DFT results

Q: What does r²SCAN with half a core hole give for an O atom (of a hydroxyl; neighbours Zn at 1.87 Å (which has 4 O), Zn at 1.93 Å (4 O); H at 0.972 Å; 0.97 Å from the defect) at interstitial H (charge +1; as a hydroxyl; nearest metals Zn at 2.4 Å, Zn at 2.5 Å, Ga at 2.6 Å, Zn at 2.7 Å and Ga at 3.4 Å) in amorphous GaZnO_x (Ga/Zn = 1/2) (remark: such values missed their lab check; a learned potential made the glass; includes a lasting rearrangement of the glass)?
A: The O K-edge XANES onset shift (same atom, with defect minus without) is 2.53 eV and the O K-edge NEXAFS centroid shift referenced to the same atom without the defect is 1.34 eV.

Q: What does r²SCAN with half a core hole give for an O atom (of a hydroxyl; neighbours Ga at 1.89 Å (which has 4 O), In at 2.35 Å (6 O), Zn at 2.38 Å (5 O); H at 0.970 Å; 0.97 Å from the defect) at interstitial H (charge +1; as a hydroxyl; nearest metals Ga at 2.4 Å, In at 2.7 Å, Ga at 3.0 Å, Zn at 3.1 Å and Ga at 3.4 Å) in amorphous In-Ga-Zn oxide (In:Ga:Zn = 1:4:1) (remark: such values missed their lab check; a learned potential made the glass)?
A: The O K-edge XANES onset shift (same atom, with defect minus without) is 2.54 eV and the O K-edge NEXAFS centroid shift referenced to the same atom without the defect is 1.31 eV.

Task: estimate the r²SCAN with a full core hole result for an O atom (neighbours Ga at 1.88 Å (which has 5 O), In at 2.16 Å (5 O), In at 2.20 Å (5 O), Ga at 2.20 Å (5 O); 1.39 Å from the defect) at an O vacancy (charge 0; the missing O was bonded to 2 In and 2 Ga; nearest metals In at 1.8 Å, Ga at 2.1 Å, Ga at 2.1 Å, In at 2.6 Å and Ga at 3.3 Å) in amorphous In-Ga oxide (In:Ga = 1:2) (remark: such values missed their lab check; a learned potential made the glass).
Answer: O K-edge XANES onset shift (same atom, with defect minus without) 0.63 eV and O K-edge NEXAFS centroid shift referenced to the same atom without the defect -0.33 eV

Task: estimate the r²SCAN with a full core hole result for an O atom (neighbours Zn at 1.98 Å (which has 4 O), Zn at 2.05 Å (4 O), Zn at 2.05 Å (4 O), In at 2.22 Å (5 O); 2.46 Å from the defect) at an O vacancy (charge +2; the missing O was bonded to 1 In and 3 Zn; nearest metals Zn at 2.2 Å, In at 2.3 Å, Zn at 2.3 Å, Zn at 2.5 Å and Zn at 3.3 Å) in amorphous InZnO_x (In/Zn = 1/5) (remark: such values missed their lab check; a learned potential made the glass).
Answer: O K-edge XANES onset shift (same atom, with defect minus without) -0.22 eV and O K-edge NEXAFS centroid shift referenced to the same atom without the defect -0.30 eV

Q: What does r²SCAN with half a core hole give for an O atom (neighbours Ga at 1.84 Å (which has 4 O), Zn at 1.87 Å (4 O), In at 2.19 Å (6 O); 2.65 Å from the defect) at an O vacancy (charge +2; the missing O was bonded to 2 In and 1 Zn; nearest metals In at 2.3 Å, In at 2.5 Å, Zn at 2.8 Å, Ga at 2.9 Å and Ga at 3.0 Å) in amorphous 2:1:3 indium-gallium-zinc oxide (remark: such values missed their lab check; a learned potential made the glass)?
A: The O K-edge XANES onset shift (same atom, with defect minus without) is -0.48 eV and the O K-edge NEXAFS centroid shift referenced to the same atom without the defect is 0.41 eV.

Task: estimate the LAK with a full core hole on r²SCAN geometries result for an O atom (neighbours Zn at 1.96 Å (which has 4 O), Zn at 1.99 Å (3 O), Zn at 2.06 Å (4 O), Zn at 2.10 Å (5 O); 2.49 Å from the defect) at an O vacancy (charge 0; the missing O was bonded to 1 Ga and 2 Zn; nearest metals Zn at 1.6 Å, Zn at 1.6 Å, Ga at 1.6 Å, Zn at 3.2 Å and Zn at 3.4 Å) in amorphous Ga-Zn oxide (Ga:Zn = 1:5) (remark: such values missed their lab check; a learned potential made the glass).
Answer: O K-edge XANES onset shift (same atom, with defect minus without) -0.30 eV and O K-edge NEXAFS centroid shift referenced to the same atom without the defect -0.14 eV

Task: estimate the r²SCAN with half a core hole result for an O atom (of a hydroxyl; neighbours In at 2.19 Å (which has 6 O), In at 2.23 Å (5 O), In at 2.23 Å (5 O); H at 0.986 Å; 0.99 Å from the defect) at interstitial H (charge +1; as a hydroxyl; nearest metals Zn at 2.3 Å, In at 2.6 Å, In at 2.7 Å, In at 2.7 Å and In at 2.8 Å) in amorphous InZnO_x (In/Zn = 2/1) (remark: such values missed their lab check; a learned potential made the glass; the structure isn't a minimum in HSE06).
Answer: O K-edge XANES onset shift (same atom, with defect minus without) 1.85 eV and O K-edge NEXAFS centroid shift referenced to the same atom without the defect 1.39 eV

Task: estimate the r²SCAN with a full core hole result for an O atom (neighbours Ga at 1.85 Å (which has 4 O), Ga at 1.86 Å (4 O), Zn at 2.03 Å (4 O); 3.43 Å from the defect) at an O vacancy (charge 0; the missing O was bonded to 1 In, 1 Ga and 1 Zn; nearest metals In at 1.3 Å, Ga at 1.7 Å, Zn at 3.2 Å, In at 3.4 Å and Zn at 3.5 Å) in amorphous 1:2:1 indium-gallium-zinc oxide (remark: such values missed their lab check; a learned potential made the glass; includes a lasting rearrangement of the glass).
Answer: O K-edge XANES onset shift (same atom, with defect minus without) -0.06 eV and O K-edge NEXAFS centroid shift referenced to the same atom without the defect 0.11 eV

Task: estimate the r²SCAN with half a core hole result for an O atom (of a hydroxyl; neighbours Ga at 1.89 Å (which has 4 O), Zn at 2.15 Å (4 O), Zn at 2.15 Å (5 O); H at 0.977 Å; 0.98 Å from the defect) at interstitial H (charge +1; as a hydroxyl; nearest metals Ga at 2.3 Å, Zn at 2.6 Å, Zn at 2.6 Å, Ga at 3.1 Å and Zn at 3.1 Å) in amorphous GaZnO_x (Ga/Zn = 2/1) (remark: such values missed their lab check; a learned potential made the glass).
Answer: O K-edge XANES onset shift (same atom, with defect minus without) 2.19 eV and O K-edge NEXAFS centroid shift referenced to the same atom without the defect 1.07 eV

Q: What does r²SCAN with half a core hole give for an O atom (neighbours Ga at 1.87 Å (which has 4 O), Ga at 1.91 Å (4 O), In at 2.33 Å (6 O), In at 2.37 Å (7 O); 3.96 Å from the defect) at an O vacancy (charge 0; the missing O was bonded to 3 In and 1 Ga; nearest metals In at 2.0 Å, In at 2.1 Å, In at 2.1 Å, Ga at 2.3 Å and Ga at 4.0 Å) in amorphous InGaO_x (In/Ga = 2/1) (remark: such values missed their lab check; a learned potential made the glass; it may ionize in a larger cell)?
A: The O K-edge XANES onset shift (same atom, with defect minus without) is 0.53 eV and the O K-edge NEXAFS centroid shift referenced to the same atom without the defect is 0.24 eV.

Q: What does r²SCAN with a full core hole give for an O atom (neighbours Zn at 1.95 Å (which has 3 O), Zn at 1.95 Å (4 O), In at 2.08 Å (5 O); 3.38 Å from the defect) at an O vacancy (charge 0; the missing O was bonded to 1 In, 1 Ga and 2 Zn; nearest metals In at 1.9 Å, Zn at 2.0 Å, Zn at 2.2 Å, Ga at 2.3 Å and Zn at 3.6 Å) in amorphous InGaZnO₄ with a low mass density of 5.53 g cm⁻³ (remark: such values missed their lab check; a learned potential made the glass)?
A: The O K-edge XANES onset shift (same atom, with defect minus without) is -1.24 eV and the O K-edge NEXAFS centroid shift referenced to the same atom without the defect is 0.00 eV.

Task: estimate the r²SCAN with half a core hole result for an O atom (neighbours Ga at 1.93 Å (which has 5 O), Zn at 1.98 Å (4 O), In at 2.25 Å (5 O), In at 2.37 Å (5 O); 2.55 Å from the defect) at an O vacancy (charge 0; the missing O was bonded to 1 In, 1 Ga and 1 Zn; nearest metals Ga at 1.4 Å, In at 1.8 Å, Zn at 2.0 Å, In at 3.6 Å and In at 3.8 Å) in amorphous 2:1:1 indium-gallium-zinc oxide (remark: such values missed their lab check; a learned potential made the glass).
Answer: O K-edge XANES onset shift (same atom, with defect minus without) -0.30 eV and O K-edge NEXAFS centroid shift referenced to the same atom without the defect -0.15 eV

Task: estimate the LAK with a full core hole on r²SCAN geometries result for an O atom (of a hydroxyl; neighbours Zn at 2.06 Å (which has 4 O), Zn at 2.07 Å (4 O), In at 2.18 Å (6 O); H at 0.979 Å; 0.98 Å from the defect) at interstitial H (charge +1; as a hydroxyl; nearest metals Zn at 2.3 Å, Zn at 2.5 Å, Zn at 2.5 Å, Zn at 2.5 Å and In at 2.6 Å) in amorphous InZnO_x (In/Zn = 1/3) (remark: such values missed their lab check; a learned potential made the glass).
Answer: O K-edge XANES onset shift (same atom, with defect minus without) 2.34 eV and O K-edge NEXAFS centroid shift referenced to the same atom without the defect 0.80 eV

Q: What does LAK with a full core hole on r²SCAN geometries give for a hydroxyl's O at interstitial H (charge +1) in amorphous 2:1:2 indium-gallium-zinc oxide (remark: such values missed their lab check; a learned potential made the glass; some sites aren't minima in HSE06; some sites include a lasting rearrangement of the glass)?
A: The E_onset(defect) − E_onset(defect-free) for the O K edge of the same atom, averaged over 28 sites is 1.83 eV, the shift of the O K-edge absorption threshold with respect to the same atom in the absence of the defect, minimum across 28 sites is 0.99 eV, the defect-induced shift of the O K-edge XAS onset for the same atom (highest of 28 sites) is 2.65 eV, the 1σ(ΔE_onset) for O K-edge absorption over 28 sites is 0.45 eV, the O K-edge NEXAFS onset shift from the defect-free reference at the same atom, averaged over 4 sites with 2 In nearest neighbors is 1.91 eV and the avg. O K-edge XAS ΔE_onset (3 sites bonded to 2 In + 1 Ga, ref. same atom without defect) is 1.83 eV.

Task: estimate the r²SCAN with half a core hole result for an O atom (neighbours Ga at 1.88 Å (which has 4 O), Ga at 1.90 Å (4 O), Ga at 1.94 Å (4 O); 2.56 Å from the defect) at an O vacancy (charge 0; the missing O was bonded to 3 Ga; nearest metals Ga at 1.4 Å, Ga at 1.8 Å, Ga at 2.2 Å, Ga at 2.8 Å and Ga at 3.0 Å) in amorphous Ga2O3 (remark: such values missed their lab check; a learned potential made the glass).
Answer: O K-edge XANES onset shift (same atom, with defect minus without) -0.39 eV and O K-edge NEXAFS centroid shift referenced to the same atom without the defect -0.24 eV

Q: What does LAK with a full core hole on r²SCAN geometries give for an O atom (neighbours Zn at 1.91 Å (which has 4 O), Zn at 1.93 Å (4 O), In at 2.15 Å (5 O); 3.14 Å from the defect) at an O vacancy (charge +2; the missing O was bonded to 1 In and 3 Zn; nearest metals Zn at 2.5 Å, In at 2.8 Å, Zn at 2.9 Å, Zn at 3.0 Å and Zn at 3.1 Å) in amorphous InZnO_x (In/Zn = 1/2) (remark: such values missed their lab check; a learned potential made the glass)?
A: The O K-edge XANES onset shift (same atom, with defect minus without) is -0.17 eV and the O K-edge NEXAFS centroid shift referenced to the same atom without the defect is 0.11 eV.